DFT results

At the DFT-r2SCAN level, Cr₇MgRh₂ in P4/mmm, #123 shows a ρ of 7.31 g/cc, an E_compound − E_competing phases of 43 meV per atom, an E_coh per atom of 3.78 eV atom⁻¹ and a DOS(E_F) of 0.41 per eV per atom.
At the DFT-r2SCAN level, FeSb₂Zr₆ in P6̄2m, #189 (non-spin-polarized) shows a B_0 of 120 GPa.
At the DFT-r2SCAN level, Mg₆RuTb in P4/mmm, #123 shows a mean atomic volume of 21.6 Å³ per atom.
At the DFT-r2SCAN level, LiBC3 in Cmmm shows a formation energy from the elements of -0.22 eV atom⁻¹.